Simulation summary

## hydrogenated amorphous SiCN with 39 atomic percent hydrogen (simulated as Si36N22C28H54), reaction Si-C + NH3 → Si-NH2 + H-C of one molecule with one Si-C bond, at one 1.89 Å bond picked for a low product, with the attacked Si bonded to 1 H, 1 N and 2 C, and the leaving C to 1 H and 3 Si at angles of 90°, 110° and 146° to the bond, in the product
r2SCAN+rVV10 results
remark: the glass is a bond-switching model
distance from the attacked Si to the leaving C: 3.73 Å
distance from the attacked Si to the molecule's N: 1.73 Å
distance from the molecule's N to the transferred H: 3.53 Å
distance from the leaving C to the transferred H: 1.10 Å

## amorphous InGaZnO4, Ga atom (bonded to 5 O; 2.91 Å from the defect) at an O vacancy holding two H (charge +2; as one H on metal and a hydroxyl; the missing O was bonded to 2 In and 1 Zn; nearest metals In at 2.0 Å, In at 2.3 Å, Zn at 2.7 Å, Ga at 3.4 Å and Ga at 3.6 Å)
r²SCAN results
remark: such values missed their lab check; a learned potential made the glass; the structure isn't a minimum in HSE06
quadrupole coupling C_Q of ⁷¹Ga: 7.7 MHz
field-gradient asymmetry η: 0.33

## (CH3)3CNH2 adsorbed on Mo(110)
detailed balance with unit sticking on r2SCAN+rVV10//rev-vdW-DF2 results
remark: the same calculation in rev-vdW-DF2 missed its lab check on binding energies
log10 of the desorption rate constant in s⁻¹ (200 °C): 1.7
log10 of the desorption rate constant in s⁻¹ (300 °C): 4.3
log10 of the desorption rate constant in s⁻¹ (400 °C): 6.1

## free-standing HfO2 slab (parent phase: tetragonal P42/nmc, orientation: (112), cation layers: 8), indices for (a, b, c) = (3.6, 3.6, 5.2) Å, 3 HCl(ads) per 36 Å² on each side
PBEsol on r2SCAN+rVV10 geometries results
remark: not checked against measurements
energy of the crystal that it was cut from relative to the bulk monoclinic (P21/c) phase: 134.8 meV per cation

## Ir(c-CCHCHCHCH)(CH2CHCHCH2)* → Ir(CH2CHCHCH2)* + c-CCHCHCHCH* on Ir(111)
rev-vdW-DF2 results
remark: the saddle has no imaginary mode on a rigid slab
Ir-C distance in the transition state (breaking bond): 3.37 Å
net Bader charge on the adsorbate in the transition state: -0.31 e
zero-point correction to the forward barrier: -0.02 eV

## α-aluminum(III) oxide (R3̄c, No. 167), bismuth on the aluminum site, charge 0, atom: Bi with 6 O at 2.14 to 2.34 Å, part of the defect
r²SCAN results
Bader charge of Bi (ground state): 1.97 e

## the reaction CH3NCH* → CH3N* + CH* on Si-terminated C54-TiSi2(111)
r2SCAN+rVV10//rev-vdW-DF2 results
remark: not checked against measurements
reaction energy (each species adsorbed separately): -0.42 eV

## 3-layer stack of GaS in AbbA CaaC AccA stacking, stacking notation starts at the bottom, capitals mark anions
HSE06-D3(BJ) on r2SCAN+rVV10 geometries results
remark: not checked against measurements
electrostatic potential step (vacuum above minus below): 7.0 mV
out-of-plane 2D polarization (positive upward): 0.062 pC/m